PBEsol gives spinel FeCo2O4 a density of states within about 0.4 eV of the Fermi level of 0.538 states/eV per atom, a spin polarisation near the Fermi level of -74.10 % and a largest spin moment on one atom of 3.284 μB. LDA+U gives a nanosheet of CrMn2O6 (Cmce, #64) (1 layer) an ionization potential of 8.37 eV. PBEsol predicts that V(C)⁰ (next to 6 Ta) in HfTa2C3 (P-3m1, #164) (24-atom cell, from the pure elements) has a formation energy of 0.71 eV. PET-MAD-S 1.6 (machine-learned potential) gives the (10-10) surface of wurtzite AlN (P63mc) (10.8 Å film) a surface energy of 2.36 J/m². r2SCAN+D3(BJ) gives BiSb3S3Te3 (Cm, #8) a volume of 29.2 Å³ per atom. r2SCAN+D3(BJ)-ATM predicts that Te7Se5 (P1, #1) (remark: doubtful: it relaxed to a cell whose proportions differ from the given one's by over 8%) has a formation energy of 0.01 eV per atom. MS2 gives B(Si) (site 1 of 2) in ordered Ge0.2Si0.8C (Imm2, #44) (12.5% B) a computed widest gap near the Fermi level of 1.311 eV and a computed gap between filled and empty levels of 0.000 eV. PBE+D3(BJ) predicts that BO2N (Pmm2, #25) has a lattice constant a of 2.343 Å, a lattice constant b of 2.763 Å, a lattice constant c of 5.465 Å, a density of 2.667 g/cm³, a mean distance to the nearest neighbour of 1.442 Å and a mean spacing of the layers of 5.465 Å. RPBE gives a (11-20)-oriented surface of AuCuSn2 (P-3m1, #164) (8.5 Å film) a density of states within about 0.2 eV of the Fermi level of 0.428 states/eV per atom. LDA gives a nanosheet of GeBiSbSe4 (remark: doubtful) a work function of 5.60 eV. AM05 gives a (010)-oriented surface of ordered Mg0.25Zn0.75O (Amm2, #38) (7.8 Å film) an electron affinity of 5.21 eV. PW91 predicts that a (110)-oriented surface of B3 aluminum monophosphide (7.8 Å film) has an ionization potential of 5.67 eV. GFN1-xTB (tight binding) gives ordered AgBr0.75Cl0.25 (Pm-3m, #221) a shear modulus (Hill average) of 9.60 GPa, a Young's modulus (Hill average) of 27.21 GPa, an energy of mixing from AgBr and AgCl in the Fm-3m structure of -4.794 meV/atom, a Poisson's ratio (Hill average) of 0.417, a longitudinal speed of sound in a polycrystal of 3.349 km/s and a transverse speed of sound in a polycrystal of 1.263 km/s. PBE gives a (11-20)-oriented surface of ordered Cd0.5Zn0.5 (P-6m2, #187) (7.3 Å film) a computed band gap of 0.00 eV. PBEsol gives a (110)-oriented surface of Fe2CoNi (Pmmm, #47) (4.0 Å film) a mean distance to the nearest neighbour of 2.330 Å, a distance between the film's outermost nuclei of 2.192 Å and a shortest distance between two atoms of 2.315 Å. PBEsol gives L21 TiRu2Al a formation energy of -0.74 eV per atom.